Simulation summary

When orthorhombic MgPdAg4Au2 intermetallic [Fmmm] is calculated with r2SCAN-L (remark: doubtful: it includes the strain energy of another functional's geometry), the excess enthalpy over a mechanical mixture of I4/mmm MgPdAu6 and I4/mmm MgPdAg6 is -2.729 meV/atom.